formula	space group	case	method	remark	calculated smallest direct gap [eV]
LaAgSbF	P4/nmm	-3% uniaxial strain along [001]	HSEsol	doubtful: the gap is so narrow that the bands may be crossed or inverted	0.211
monoclinic RbAg3S2	C2/m, No. 12	-	EV93	-	0.778
monoclinic Y2ZnSnO6	C2/m, No. 12	-	WC	-	2.639
MgCdS2	P3m1	on the lattice of MgZnS2	DD-r2SCANH	-	4.210